Computed values

neutral H atom interacting with a neutral Cl atom in vacuum, lowest state found, impact parameter b = 0, vs. Ecm | scalar-relativistic PBE0 (remark: not checked against measurements) | distance of closest approach (at 1000 eV): 0.1215 Å | distance of closest approach (at 3000 eV): 0.0567 Å
alpha-Al2O3 (#167), substitutional F on the O site, charge 0, spin 1/2, about C2 symmetry, nucleus: Al with 6 O at 1.82 to 1.99 Å, 2.76 Å from the atom with the most spin, mean of 2 alike | DD-PBE0 on HSE06 geometries (remark: this charge is never the stable one) | quadrupole coupling eQVzz/h of ²⁷Al: -3.72 MHz | net spin on the atom (in its Voronoi cell): 0.008 electrons
adsorbed C2H5 on the (0001) surface of ruthenium, simulation cell of 1.02 nm² in the surface plane | r2SCAN+rVV10//rev-vdW-DF2 | mean formation energy per adsorbate (1.0 per nm², against CH4(g) and H2(g)): 0.72 eV | mean formation energy per adsorbate (2.9 per nm², against CH4(g) and H2(g)): 0.76 eV | mean formation energy per adsorbate (3.9 per nm², against CH4(g) and H2(g)): 0.79 eV | mean formation energy per adsorbate (4.9 per nm², against CH4(g) and H2(g)): 0.87 eV | mean formation energy per adsorbate (5.9 per nm², against CH4(g) and H2(g)): 0.91 eV | mean formation energy per adsorbate (6.9 per nm², against CH4(g) and H2(g)): 1.04 eV
gaseous Si(NH2), name: amidosilicon | CCSD(T)//ωB97X-D3(BJ) (remark: not checked against measurements; a ground state's spin is unsure; the ion is at best metastable) | adiabatic electron affinity: 0.03 eV | anion vertical detachment energy: 0.30 eV
zinc-blende GaAs (F-43m), C on As's site next to a vacancy of As, charge +2, atom: As with 4 Ga at 2.39 to 2.50 Å, 4.0 Å from the defect | r²SCAN | Bader charge of As (ground state): -0.65 e | change in the Bader charge of As (from the perfect crystal): 0.02 e
amorphous Ga-Zn-O with Ga:Zn = 1:2, Zn atom (bonded to 4 O; 3.73 Å from the defect) at interstitial H (charge -1; as a hydroxyl; nearest metals Ga at 2.3 Å, Zn at 2.3 Å, Zn at 2.4 Å, Zn at 2.6 Å and Zn at 2.7 Å) | LAK on r2SCAN geometries (remark: such values missed their lab check; a learned potential made the glass; metals trap two of the electrons, and in HSE06 such forms are almost never as stable as charge +1; includes a lasting rearrangement of the glass) | quadrupole coupling C_Q of ⁶⁷Zn: -18.0 MHz
anatase TiO2 with 1 Zr for Ti in 16 formula units, stress-free, space group P-4m2, the ideal anatase cell's axes a ≤ b | PBEsol (remark: the same calculation in r2SCAN+rVV10 missed its lab check) | soft-mode frequency along a: 226 cm-1 | soft-mode frequency along b: 226 cm-1 | soft-mode frequency along c: 314 cm-1 | soft-mode share of the ionic permittivity along a: 0.53 | soft-mode share of the ionic permittivity along b: 0.53 | soft-mode share of the ionic permittivity along c: 0.61
amorphous 4:1:1 indium-gallium-zinc oxide, O atom (bonded to 3 In and 1 Ga at 1.98 to 2.32 Å), non-defective cell, melt-quench realization 4 | HSE06 on r2SCAN geometries (remark: such values missed their lab check; a learned potential made the glass) | quadrupole coupling C_Q of ¹⁷O: 2.29 MHz
RhF6(ad) + SiI3(ad) → RhF5(ad) + SiFI3(ad) on RhSi(011) (MnP prototype, Si termination, b < a < c) | harmonic transition-state theory on optB88-vdW//rev-vdW-DF2 (remark: the same calculation in rev-vdW-DF2 missed its lab check on barriers; only an estimate, as no saddle converged; a reactant or product has no intact minimum; further bonds break past the saddle) | log10 of the backward rate constant in s⁻¹ (300 °C, per site at unit coverages): -1.9
solution-phase reaction HF + Si(OH)3(NHSiF3) → SiF3(NH2) + SiF(OH)3 (solvent: water), solutes in molecular (undissociated) form, 1 M in pure water, implicit solvation only | DLPNO-CCSD(T)/CBS//B3LYP-D4 plus ωB97M-V/SMD solvation (remark: checked against only a few measurements; the continuum hydrates HF too weakly) | Gibbs energy of reaction at 25 °C: -79.1 kJ/mol
CH2NH2* → CH2* + NH2* on Co(0001) | r2SCAN+rVV10//rev-vdW-DF2 (remark: the same calculation in rev-vdW-DF2 missed its lab check) | activation barrier from the adsorbed reactant: 0.94 eV
(31-40) 180° domain wall in wurtzite AlP, IDB*, kink density 1 per 3.5 cells, wall displacement via kink migration, εxx = εyy = -3% with z along the polar axis | r2SCAN+rVV10 (remark: this method missed its lab check) | expansion across the wall: 6 pm
neutral He atom interacting with a neutral Re atom in vacuum, lowest electronic state found, relative to the separated-atom limit | scalar-relativistic Hartree-Fock (remark: not checked against measurements; lacks spin-orbit coupling, which matters here) | interaction energy (2 Å apart): 1.167 eV | interaction energy (2.2 Å apart): 0.767 eV | interaction energy (2.4 Å apart): 0.501 eV | interaction energy (2.6 Å apart): 0.324 eV | interaction energy (2.8 Å apart): 0.208 eV | interaction energy (3 Å apart): 0.133 eV
niobium-doped 2H-MoS2 (P63/mmc) at a doping level of 3.7×10²⁰ atoms/cm³ (2% Mo-site substitution), non-SOC calculation, bulk layered phase, ordered array of charge-neutral dopants, undoped lattice constants from r2SCAN+rVV10 | TASK on r2SCAN+rVV10 geometries (remark: the same calculation in HSE06 missed its lab check; the band edge that is followed isn't the host's outermost in this method) | calculated change in the band gap on doping (between the host-like band edges): -0.031 eV
anatase TiO2/SiO2 (100) superlattice, (m, n) = (1, 1) cation layers, stress σ = 0, space group P21/m | r2SCAN+rVV10 (remark: not checked against measurements) | effective coordination number of Ti: 5.7 | largest displacement of Ti from its ideal site: 0.28 Å | largest displacement of O from its ideal site: 0.52 Å
4H-SiC (#186), complex formed by substitutional S on the C site and interstitial O, 4H polytype, charge 0, Cs symmetry, atom: the defect's O, with 3 Si as neighbours | r²SCAN (remark: the structure may be metastable in r2SCAN) | single-atom (Einstein) wavenumber (stiffest axis, with all other atoms held): 772 cm-1 | single-atom (Einstein) wavenumber (middle axis, with all other atoms held): 686 cm-1 | single-atom (Einstein) wavenumber (softest axis, with all other atoms held): 446 cm-1
bare TiN(100), reaction [C6H6N]* + HfCl4 → Cl* + [C6H6N]HfCl3 at a full inhibitor layer of aniline (bound by aniline → C6H6N* + ½ H2; 4.5 per nm²), 1.78 nm² cell | optB88-vdW//r2SCAN+rVV10 (remark: not checked against measurements; from a constrained structure, not a true saddle; the constraint may raise the top) | transition-state energy (relative to the separated reactants): 1.22 eV | activation barrier (from the adsorbed state): 1.65 eV
antiparallel SnSe2 homobilayer with an interlayer registry midway between AbC AcB and AbC BaC, 8 GPa out-of-plane compression, bottom-to-top site notation, anions capitalized | LDA (remark: not checked against measurements) | energy (enthalpy) relative to AbC AcB stacking: 97.96 meV per unit cell | interlayer spacing between the facing atomic planes: 2.240 Å
Ca-Hf co-doped wurtzite GaN with 16.7% Ca and 16.7% Hf on the cation sites, (0001) film, 0% epitaxial strain, one Ga32Ca8Hf8N48 SQS supercell, single-domain state | r²SCAN (remark: not checked against measurements) | piezoelectric constant e33: 1.30 C/m² | piezoelectric constant e31: -0.56 C/m² | piezoelectric constant e15: -0.27 C/m² | piezoelectric constant e31,f of a clamped film: -1.20 C/m²
La,Ta-codoped polar orthorhombic Hf0.5Zr0.5O2 (Pca2₁) with 6.25% La and 6.25% Ta on the cation sites, (001) film, biaxial strain ε = 0%, one quasi-random cation arrangement in a Hf14Zr14La2Ta2O64 cell | r2SCAN+rVV10 (remark: not checked against measurements) | lattice constant a: 5.272 Å | lattice constant b: 5.079 Å | lattice constant c: 5.099 Å
surface reaction BH3(ads) + Br(ads) → BH2(ads) + HBr(ads) on Mo(111) | rev-vdW-DF2 (remark: this method missed its lab check; only an estimate, as no saddle converged) | activation barrier from the separately adsorbed reactants: 2.33 eV
gas-phase reaction Ge(iBu)4 → GeH(iBu)3 + Me2C=CH2 | PBE0-D3(BJ) (remark: not checked against measurements) | reaction enthalpy at 298 K: 106.7 kJ/mol | reaction entropy at 298 K and 1 bar: 205 J/(mol K)
c-In2O3, complex formed by substitutional N on the O site and the O vacancy, defect charge of +1 | r²SCAN (remark: such values missed their lab check) | initial-state O 1s binding-energy shift from the perfect crystal (one atom 3.9 Å from the defect's centre): 0.91 eV | initial-state O 1s binding-energy shift from the perfect crystal (one atom 4.2 Å from the defect's centre): 0.16 eV | initial-state O 1s binding-energy shift from the perfect crystal (one atom 4.3 Å from the defect's centre): 0.55 eV | initial-state O 1s binding-energy shift from the perfect crystal (one atom 4.4 Å from the defect's centre): 0.52 eV | initial-state O 1s binding-energy shift from the perfect crystal (one atom 5.0 Å from the defect's centre): 0.55 eV
RuAl (#221), substrate-free layer, 0.63 nm thick, parallel to the (110) plane, thickness: 3 atomic layers, adsorbate: H (ordered, top side only), coverage: 7.9 atoms/nm² | r²SCAN (remark: magnetic here, unlike the bulk, perhaps spuriously; functionals differ widely on its moments) | density of states at the Fermi level (per atom of the conductor): 0.632 states/(eV atom)
SiH(NMe2)3 adsorbed on amorphous InGaZnO4 with 6.9 OH per nm², coverage 0.86 per nm², reacted: split into SiC6H18N3 (on O) and H (on Ga), 1 Si-H bond opened | RPBE-D3//r2SCAN+rVV10 (remark: not checked against measurements; one small patch, and a learned potential made the glass; the surface is metastable, as it has a lower form; other products may be lower) | reactive adsorption energy from the gas (negative if exothermic): -2.10 eV
gaseous BH3(thf), name: trihydrido(tetrahydrofuran)boron | r2SCAN-D4//ωB97X-D3(BJ) (remark: not checked against measurements) | vertical ionization energy: 9.80 eV | adiabatic ionization energy: 8.33 eV
neutral Br atom interacting with a neutral Ba atom in vacuum, lowest state found, impact parameter b = 0, vs. Ecm | scalar-relativistic CCSD(T) (remark: not checked against measurements) | distance of closest approach (at 3000 eV): 0.4859 Å
a (110) superlattice of perovskite SrTiO3 and LaScO3, 1 and 1 cation planes in turn, stress-free, space group P21, pseudocubic axes a ≤ b | PBEsol (remark: not checked against measurements; the cell is polar, so this may be a frozen ferroelectric's response; omits the quantum motion that keeps real SrTiO3 non-polar) | ionic polarization from formal charges: 10.5 μC/cm²
1L-GeS in the SnS-type phase, εxx = εyy = -1%, geometry optimized from a polar structure | r²SCAN (remark: not checked against measurements) | 2D stress along the armchair axis (positive if tensile): -0.37 N/m | 2D stress along the zigzag axis (positive if tensile): -0.72 N/m
YZnAl (P63/mmc), r2SCAN structure | HSE06 + Boltzmann transport with a constant mean free path (remark: the same calculation in r2SCAN missed its lab check) | apparent carrier density from the size of the mean Hall coefficient at 295 K: 2.70 ×10²² cm⁻³ | Hall mobility at 295 K per nm of mean free path: 1.38 cm²/(V s)
the gas-phase dissociative ionization e⁻ + MgCl(NHtBu) → Mg(NHtBu) + Cl⁺ + 2 e⁻ | ωB97M-V//ωB97X-D3(BJ) (remark: not checked against measurements) | thermochemical threshold energy at 0 K: 17.96 eV
gaseous Sc(SiH3)3⁻, doublet, anion of: tris(silyl)scandium | ωB97X-D3(BJ) | Hirshfeld charge on the Sc atom: 0.21 e | Hirshfeld charge on each silyl ligand: -0.40 e | Hirshfeld spin population on the Sc atom: 0.94 | Hirshfeld spin population on each silyl ligand: 0.02